Compound  Symmetry  Method  Energy of formation [eV/atom]
Ga2SeS2  Cm  GGA-PBEsol  -0.64